Computed values

fluorite-type barium dibromide
functional: r2SCAN+U ΔSCF, scaled to measurement
estimated energy of Eu²⁺'s lowest 4f-5d absorption: 3.21 eV

Hf10N13 (C2/m, #12)
functional: DFT (r2SCAN)
density: 10.75 g/cm³
cohesive energy: 7.29 eV/atom
states at Fermi level: 0.047 per eV per atom